Computed values

Formula, Space group, Case, Method, Surface energy [J m⁻²]
monoclinic Cd1 Pb1 Sn2 Te4 (010) surface, C2/m, thickness t = 11.1 Å, PET-OMat-S (machine-learned potential), 0.2